Computed values

| Compound | Case | Functional | Remark | Result |
|---|---|---|---|---|
| InGaZnO4 in the amorphous phase | O atom (bonded to 1 Ga and 3 Zn; 3.48 Å from the defect) at an O vacancy holding one H (charge +1; as H on metal; the missing O was bonded to 3 In and 1 Zn; nearest metals Zn at 2.1 Å, In at 2.1 Å, In at 2.6 Å, In at 2.8 Å and Ga at 3.0 Å) | LAK on r²SCAN geometries | such values missed their lab check; a learned potential made the glass; the structure isn't a minimum in HSE06 | ¹⁷O quadrupole coupling constant (C_Q) 2.57 MHz |
| amorphous In-Ga-Zn oxide (In:Ga:Zn = 2:1:1) | O atom (neighbours Ga at 1.97 Å (which has 5 O), Zn at 1.97 Å (4 O), In at 2.06 Å (4 O), In at 2.51 Å (4 O); 2.74 Å from the defect) at an O vacancy holding one H (charge +1; as H on metal; the missing O was bonded to 3 In and 1 Zn; nearest metals Zn at 1.9 Å, In at 2.1 Å, In at 2.5 Å, In at 2.6 Å and Zn at 3.5 Å) | r2SCAN meta-GGA | such values missed their lab check; a learned potential made the glass; the sign means little, as η is near 1 | ¹⁷O quadrupole coupling constant (C_Q) 3.56 MHz; asymmetry parameter η of the electric field gradient tensor 0.88 |